Crystal	System	Method	Average interatomic distance in the bonds that stretch [Å]
low-cristobalite SiO<sub>2</sub>(101) (single-silanol coverage: 4.9 nm⁻²)	band of the antisymmetric Ru-C stretch of CH bonded to two C and Ru (mixed with the skeletal bend at CH bonded to two C and Ru; one mode per cell) at the reacting site before the step O-Ru(C5H5)* + HCOOH → O-Ru(O2CH)* + CpH (earlier: RuCp2 binds at O-H and loses Cp as CpH), supercell cross-section 1.6 nm²	rev-vdW-DF2	2.096